Simulation summary

crystal  symmetry  case  theory  work function [eV]
Ca$_{3}$Ag$_{2}$  P4/mbm, tetragonal  (101) surface, 11.4 Å thick film  DFT-HSE06  2.96
Y2AuSi2  -  (100) film, about 10 Å thick (on the ordered crystal's own axes)  DFT-r2SCAN  3.05